First-principles data

ordered PbTe0.25Se0.75 (Pm-3m, no. 221) by LAK → mixing enthalpy with respect to Fm-3m PbTe and Fm-3m PbSe 28.55 meV atom⁻¹
ordered PbTe0.5Se0.5 (P4/mmm, no. 123) by DFT (LDA) → mixing enthalpy with respect to Fm-3m PbTe and Fm-3m PbSe 34.94 meV atom⁻¹